First-principles data

crystal & space group & system & method & remark & result \\
\hline
α-cristobalite SiO₂(101) slab with single (Q3) silanols at a coverage of 4.9 nm⁻² & - & N atom (in C4H14N3Zr; bonded to 2 H and Zr; accepting an H bond from O) of the adsorbed product of the step O-Zr(NMe2)3* + NH3 → O-Zr(NH2)(NMe2)2* + HNMe2 (earlier: Zr(NMe2)4 binds at O-H and loses NMe2 as HNMe2), coverage 0.61 per nm² & r2SCAN ΔSCF on r2SCAN+rVV10 geometries & not checked against measurements; the product may have lower forms & N 1s chemical shift referenced to the nitrogen atom bonded to 3 H in the free NH₃ molecule -2.20 eV; initial-state term of ΔE_B(N 1s) relative to N attached to 3 H in NH₃ gas 0.10 eV; final-state contribution to the N 1s core-level shift relative to N bonded to 3 H in gas-phase NH₃ -2.30 eV \\
HfZrO4 & Pc & Pt on Hf's site, net spin 0 μB at charge 0 and 1 μB at charge -1 & HSE06 & such barriers missed their lab check, and real ones can be far lower & Marcus barrier for electron capture in charge state 0 0.15 eV \\
amorphous InGaZnO₄ (a-InGaZnO₄) & - & O atom (bonded to 1 In, 1 Ga and 2 Zn; 3.73 Å from the defect) at interstitial H (charge -1; as a hydroxyl; nearest metals Zn at 2.2 Å, Zn at 2.3 Å, Ga at 2.4 Å, In at 2.7 Å and In at 3.0 Å) & r²SCAN & such values missed their lab check; a learned potential made the glass; it may ionize in a larger cell; metals trap two of the electrons, and in HSE06 such forms are almost never as stable as charge +1; includes a lasting rearrangement of the glass & nuclear quadrupole coupling constant C_Q of ¹⁷O 2.73 MHz; quadrupolar asymmetry parameter η_Q 0.37 \\
MnP-type NiSi with S substituted on Ni sites at the (110) twin boundary & - & one solute atom per 0.68 nm² & r²SCAN & not checked against measurements & energy of the solute at its most stable segregation site minus that on a substitutional site in bulk NiSi -0.59 eV \\
reaction Ti(cyclo[CCHCHCHCHCH])(C6H6)* → Ti(C6H6)* + cyclo[CCHCHCHCHCH]* on Si-terminated C49-TiSi2(021) (axes a < c < b) & - & - & rev-vdW-DF2 & - & transition-state Ti–C bond length for the bond being broken 2.67 Å; transition-state imaginary-mode wavenumber with immobile slab atoms, sign dropped 89 cm⁻¹; q_ads(TS), net Bader charge 0.36 e; zero-point energy correction to the forward activation energy 0.02 eV \\
gas-phase ion-pair formation e⁻ + Cu(acac)(SMe2) → Cu(SMe2)⁺ + acac⁻ + e⁻ & - & acac: acetylacetonato & ωB97M-V//ωB97X-D3(BJ) & not checked against measurements & E_th (thermochemical, 0 K) 6.99 eV \\
•C≡Si3 center with H added close to the SiO₂/4H-SiC{0001} interface of model 3 & - & 0.9 Å into the 4H-SiC from interface 2, the C face, (000-1), of 4H-SiC against SiO2 & r²SCAN & one site in one model; shallow levels aren't counted; a lower structure may be missing & energetically favoured defect charge q throughout the energy gap of 4H-SiC 0.00 e \\
β-Ga2O3 & C2/m & vacancy of Ga next to interstitial H, charge -1, spin 1/2, on the Ga site with 4 O at a mean 1.84 Å, about Cs symmetry, nucleus: Ga with 4 O at 1.83 to 1.87 Å, 3.24 Å from the atom with the most spin, mean of 2 alike & PBEsol on HSE06 geometries & the isotropic part lacks core polarization & isotropic hyperfine parameter a(⁶⁹Ga) -4.49 MHz; Ga-69 dipolar hyperfine constant A_dip (A∥ = A_iso + 2A_dip) 0.39 MHz \\
hydroxylated monoclinic HfO2(-111), with 2.3 terminal OH and 2.3 bridging OH per nm² & - & surface Hf atom (bonded to 6 O, and to N of the adsorbate; 1.8 Å below the adsorbate-free surface's top heavy atom; one of 2 alike) beside the adsorbed product of the step O-Hf(NMe2)3* + O3 → O-Hf(NMe2)2(NMeCH2-OOOH)* (earlier: Hf(NMe2)4 binds at O-H and loses NMe2 as HNMe2), coverage 0.76 per nm² & r2SCAN ΔSCF on r2SCAN+rVV10 geometries & its lab check passed, but had no case like this; the product may have lower forms; less sure for a transition metal in a compound & Hf 4f7/2 BE shift from the substrate signal 0.04 eV; Hf 4f7/2 core-level shift excluding final-state screening, relative to the same line of the substrate 0.07 eV; final-state (screening) contribution to the Hf 4f7/2 binding energy shift from the substrate line -0.03 eV \\
amorphous mixed oxide of indium, gallium and zinc in the atomic proportions 1:1:2 & - & O atom (bonded to 2 Ga and 2 Zn at 1.87 to 2.03 Å), defect-free, quenched sample 1 & r²SCAN & such values missed their lab check; a learned potential made the glass & nuclear quadrupole coupling constant C_Q of ¹⁷O 3.37 MHz; quadrupolar asymmetry parameter η_Q 0.80 \\
aqueous-phase Si–N bond breaking by NH₃ in silicon nitride modeled by the Si(NH₂)₂(OH)-NHSiH₃ cluster & - & 3 further explicit waters, etchant at 1 mol/L, associative path & ωB97M-V/C-PCM//B3LYP-D4 & this method missed its lab check & Gibbs free energy of the reactant complex relative to the separated reactants at 25 °C 25.2 kJ mol⁻¹; Gibbs free energy change at 25 °C from the separated reactants to transition state 1 (Si-N bond-forming step) 59.5 kJ mol⁻¹; Gibbs free energy at 25 °C of adduct intermediate Int1 referenced to the infinitely separated reactants 59.8 kJ mol⁻¹; ΔG‡(TS2, H transfer) measured from the separated reactants at 25 °C 100.4 kJ mol⁻¹; free energy of intermediate 2 (an adduct) with respect to the isolated reactants at 25 °C 101.5 kJ mol⁻¹; Gibbs free energy of the third intermediate (adduct) relative to the separated reactants at 25 °C 88.9 kJ mol⁻¹ \\
Pca2_1 ZrO₂ (011) slab in vacuum (5 cation layers) & - & polar axis c, bare & r2SCAN+rVV10 & not checked against measurements; it may have no barrier to the lower form; only metastable & mean cation–O bond length for 2-coordinate O on the positively polarized surface 2.01 Å; mean Bader charge q_B of μ_2-O at the surface on the positive side of the polarization -1.28 e; mean cation–O bond length for 3-coordinate O on the positively polarized surface 2.16 Å; mean Bader charge q_B of μ_3-O at the surface on the positive side of the polarization -1.33 e \\